Simulation summary

* BaAg2Ge2 (I4/mmm): DFT (r2SCAN) TCR at 300 K 0.35 % per K, ρ(77 K) 3.3 μΩ-cm, lowest 8 nm nanowire resistivity among the three axes at 300 K 23 μΩ-cm, current-weighted MFP at 300 K 9.3 nm, Drude lifetime τ_D at T = 300 K 11 fs, κ_e (Wiedemann–Franz, 300 K) 43 W m⁻¹ K⁻¹
* Ni2PdSb6 (P-31m): PBEsol + SOC TCR at 300 K 0.35 % per K, ρ(77 K) 4.1 μΩ-cm, lowest 8 nm nanowire resistivity among the three axes at 300 K 37 μΩ-cm, current-weighted MFP at 300 K 12 nm, Drude lifetime τ_D at T = 300 K 18 fs, κ_e (Wiedemann–Franz, 300 K) 34 W m⁻¹ K⁻¹
* La2NiPt3Si4 (P-4m2): DFT (r2SCAN) TCR at 300 K 0.35 % per K, ρ(77 K) 9.7 μΩ-cm, lowest 8 nm nanowire resistivity among the three axes at 300 K 48 μΩ-cm, current-weighted MFP at 300 K 3.2 nm, Drude lifetime τ_D at T = 300 K 5.2 fs, κ_e (Wiedemann–Franz, 300 K) 15 W m⁻¹ K⁻¹
* AuCu3-type ScGa3: DFT (r2SCAN) TCR at 300 K 0.36 % per K, ρ(77 K) 1.9 μΩ-cm, lowest 8 nm nanowire resistivity among the three axes at 300 K 25 μΩ-cm, current-weighted MFP at 300 K 8.2 nm, Drude lifetime τ_D at T = 300 K 7.6 fs, κ_e (Wiedemann–Franz, 300 K) 58 W m⁻¹ K⁻¹
* Sr2Ca2Mg (I4/mmm): DFT (r2SCAN) TCR at 300 K 0.35 % per K, ρ(77 K) 4.4 μΩ-cm, lowest 8 nm nanowire resistivity among the three axes at 300 K 35 μΩ-cm, current-weighted MFP at 300 K 8.8 nm, Drude lifetime τ_D at T = 300 K 17 fs, κ_e (Wiedemann–Franz, 300 K) 33 W m⁻¹ K⁻¹
* Zr5Rh3 (P63/mcm): DFT (r2SCAN) TCR at 300 K 0.34 % per K, ρ(77 K) 38 μΩ-cm, lowest 8 nm nanowire resistivity among the three axes at 300 K 100 μΩ-cm, current-weighted MFP at 300 K 1.1 nm, Drude lifetime τ_D at T = 300 K 3.5 fs, κ_e (Wiedemann–Franz, 300 K) 4.2 W m⁻¹ K⁻¹
* Sc2Ti2N3 (C2/m): DFT (r2SCAN) TCR at 300 K 0.48 % per K, ρ(77 K) 1.9 μΩ-cm, lowest 8 nm nanowire resistivity among the three axes at 300 K 54 μΩ-cm, current-weighted MFP at 300 K 5.7 nm, Drude lifetime τ_D at T = 300 K 16 fs, κ_e (Wiedemann–Franz, 300 K) 17 W m⁻¹ K⁻¹
* V2C (Pbcn): DFT (r2SCAN) TCR at 300 K 0.43 % per K, ρ(77 K) 4.3 μΩ-cm, lowest 8 nm nanowire resistivity among the three axes at 300 K 61 μΩ-cm, current-weighted MFP at 300 K 4.4 nm, Drude lifetime τ_D at T = 300 K 15 fs, κ_e (Wiedemann–Franz, 300 K) 15 W m⁻¹ K⁻¹
* Tb4MgIr (F-43m): DFT (r2SCAN) TCR at 300 K 0.34 % per K, ρ(77 K) 52 μΩ-cm, lowest 8 nm nanowire resistivity among the three axes at 300 K 280 μΩ-cm, current-weighted MFP at 300 K 1.9 nm, Drude lifetime τ_D at T = 300 K 7.2 fs, κ_e (Wiedemann–Franz, 300 K) 3.1 W m⁻¹ K⁻¹
* In3Te4 (R-3m): PBEsol + SOC TCR at 300 K 0.34 % per K, ρ(77 K) 12 μΩ-cm, lowest 8 nm nanowire resistivity among the three axes at 300 K 78 μΩ-cm, current-weighted MFP at 300 K 7.6 nm, Drude lifetime τ_D at T = 300 K 8.7 fs, κ_e (Wiedemann–Franz, 300 K) 14 W m⁻¹ K⁻¹
* rock-salt thorium monophosphide: PBEsol + SOC TCR at 300 K 0.37 % per K, ρ(77 K) 1.9 μΩ-cm, lowest 8 nm nanowire resistivity among the three axes at 300 K 21 μΩ-cm, current-weighted MFP at 300 K 9.8 nm, Drude lifetime τ_D at T = 300 K 13 fs, κ_e (Wiedemann–Franz, 300 K) 59 W m⁻¹ K⁻¹
* Y3PdPt2In3 (P-62m): PBEsol + SOC TCR at 300 K 0.35 % per K, ρ(77 K) 7.6 μΩ-cm, lowest 8 nm nanowire resistivity among the three axes at 300 K 28 μΩ-cm, current-weighted MFP at 300 K 6.0 nm, Drude lifetime τ_D at T = 300 K 9.7 fs, κ_e (Wiedemann–Franz, 300 K) 19 W m⁻¹ K⁻¹
* Mg4In2N (I41/amd): DFT (r2SCAN) TCR at 300 K 0.38 % per K, ρ(77 K) 1.7 μΩ-cm, lowest 8 nm nanowire resistivity among the three axes at 300 K 27 μΩ-cm, current-weighted MFP at 300 K 28 nm, Drude lifetime τ_D at T = 300 K 30 fs, κ_e (Wiedemann–Franz, 300 K) 63 W m⁻¹ K⁻¹
* HoVB4 (Pbam): DFT (PBEsol) TCR at 300 K 0.50 % per K, ρ(77 K) 2.4 μΩ-cm, lowest 8 nm nanowire resistivity among the three axes at 300 K 57 μΩ-cm, current-weighted MFP at 300 K 13 nm, Drude lifetime τ_D at T = 300 K 39 fs, κ_e (Wiedemann–Franz, 300 K) 18 W m⁻¹ K⁻¹
* Ru2B3 (P63/mmc): DFT (r2SCAN) TCR at 300 K 0.47 % per K, ρ(77 K) 0.35 μΩ-cm, lowest 8 nm nanowire resistivity among the three axes at 300 K 13 μΩ-cm, current-weighted MFP at 300 K 31 nm, Drude lifetime τ_D at T = 300 K 40 fs, κ_e (Wiedemann–Franz, 300 K) 140 W m⁻¹ K⁻¹
* Cu7Ag (Fm-3m): DFT (r2SCAN) TCR at 300 K 0.36 % per K, ρ(77 K) 0.34 μΩ-cm, lowest 8 nm nanowire resistivity among the three axes at 300 K 11 μΩ-cm, current-weighted MFP at 300 K 35 nm, Drude lifetime τ_D at T = 300 K 30 fs, κ_e (Wiedemann–Franz, 300 K) 340 W m⁻¹ K⁻¹
* Ca2Ni7P4 (Pmn21): DFT (PBEsol) TCR at 300 K 0.39 % per K, ρ(77 K) 10 μΩ-cm, lowest 8 nm nanowire resistivity among the three axes at 300 K 57 μΩ-cm, current-weighted MFP at 300 K 3.1 nm, Drude lifetime τ_D at T = 300 K 15 fs, κ_e (Wiedemann–Franz, 300 K) 8.5 W m⁻¹ K⁻¹
* Sc6As5S (C2/m): DFT (r2SCAN) TCR at 300 K 0.39 % per K, ρ(77 K) 1.5 μΩ-cm, lowest 8 nm nanowire resistivity among the three axes at 300 K 54 μΩ-cm, current-weighted MFP at 300 K 19 nm, Drude lifetime τ_D at T = 300 K 26 fs, κ_e (Wiedemann–Franz, 300 K) 45 W m⁻¹ K⁻¹
* tantalum diboride (I41/amd): DFT (r2SCAN) TCR at 300 K 0.44 % per K, ρ(77 K) 1.1 μΩ-cm, lowest 8 nm nanowire resistivity among the three axes at 300 K 16 μΩ-cm, current-weighted MFP at 300 K 7.0 nm, Drude lifetime τ_D at T = 300 K 6.7 fs, κ_e (Wiedemann–Franz, 300 K) 80 W m⁻¹ K⁻¹
* CaNiCu2 (R-3m): DFT (r2SCAN) TCR at 300 K 0.36 % per K, ρ(77 K) 2.8 μΩ-cm, lowest 8 nm nanowire resistivity among the three axes at 300 K 32 μΩ-cm, current-weighted MFP at 300 K 10 nm, Drude lifetime τ_D at T = 300 K 19 fs, κ_e (Wiedemann–Franz, 300 K) 45 W m⁻¹ K⁻¹
* HfZr5 (P6/mmm): DFT (r2SCAN) TCR at 300 K 0.35 % per K, ρ(77 K) 6.5 μΩ-cm, lowest 8 nm nanowire resistivity among the three axes at 300 K 53 μΩ-cm, current-weighted MFP at 300 K 4.3 nm, Drude lifetime τ_D at T = 300 K 8.9 fs, κ_e (Wiedemann–Franz, 300 K) 19 W m⁻¹ K⁻¹
* La8As4PS3 (R-3m): DFT (r2SCAN) TCR at 300 K 0.36 % per K, ρ(77 K) 3.3 μΩ-cm, lowest 8 nm nanowire resistivity among the three axes at 300 K 52 μΩ-cm, current-weighted MFP at 300 K 11 nm, Drude lifetime τ_D at T = 300 K 16 fs, κ_e (Wiedemann–Franz, 300 K) 34 W m⁻¹ K⁻¹
* YTiPt6 (P4/mmm): PBEsol + SOC TCR at 300 K 0.35 % per K, ρ(77 K) 3.9 μΩ-cm, lowest 8 nm nanowire resistivity among the three axes at 300 K 34 μΩ-cm, current-weighted MFP at 300 K 12 nm, Drude lifetime τ_D at T = 300 K 22 fs, κ_e (Wiedemann–Franz, 300 K) 34 W m⁻¹ K⁻¹
* LiRuSn4 (I4/mcm): DFT (r2SCAN) TCR at 300 K 0.35 % per K, ρ(77 K) 6.8 μΩ-cm, lowest 8 nm nanowire resistivity among the three axes at 300 K 29 μΩ-cm, current-weighted MFP at 300 K 6.0 nm, Drude lifetime τ_D at T = 300 K 9.4 fs, κ_e (Wiedemann–Franz, 300 K) 19 W m⁻¹ K⁻¹